Calculated properties

formula	system	theory	remark	result
hydrogenated amorphous SiCN with 39 atomic percent hydrogen (simulated as Si36N22C28H54)	reaction Si-CH3 + CH3OH → Si-OCH3 + CH4 of one molecule with one Si-CH3 bond, one representative 1.86 Å Si–C bond, first shell of attacked Si: 3 N + 1 C, of leaving C: 3 H + 1 Si at 109°, 112° and 113° from the bond, values at the reaction saddle point	r2SCAN+rVV10	the glass is a bond-switching model	imaginary wavenumber with the rest of the glass held still 1057 cm-1; distance from the attacked Si to the leaving C 2.28 Å; distance from the attacked Si to the molecule's O 1.91 Å; distance from the molecule's O to the transferred H 1.18 Å; distance from the leaving C to the transferred H 1.40 Å
silicon-rich amorphous SiN:H containing 13 at.% hydrogen (modeled as Si52N56H16)	reaction Si-N + H2O → Si-OH + H-N of one molecule with one Si-N bond, at one 1.81 Å bond picked for a low product, with the attacked Si bonded to 1 H, 2 N and 1 Si, and the leaving N to 3 Si at angles of 107° and 133° to the bond, at the transition state	r2SCAN+rVV10	the glass is a bond-switching model	imaginary wavenumber with the rest of the glass held still 978 cm-1; distance from the attacked Si to the leaving N 2.08 Å; distance from the attacked Si to the molecule's O 1.84 Å; distance from the molecule's O to the transferred H 1.14 Å; distance from the leaving N to the transferred H 1.39 Å